Calculated properties

r2SCAN ΔSCF on r2SCAN+rVV10 geometries gives a surface Co atom (bonded to 9 Co, and to Se of the adsorbate; 0.1 Å above the adsorbate-free surface's top heavy atom; one of 3 alike) beside reacted H2Se (split into Se (on Co) and 2 × H (on Co)) on bare Co(0001) (coverage 1.19 per nm²) (remark: its lab check passed, but had no case like this; its calibration, in a metal, may not carry over; other products may be lower; about the mean of a spin-split line) a Co 2p3/2 binding energy (referenced to the Fermi level, calibrated to one measured line) of 778.29 eV.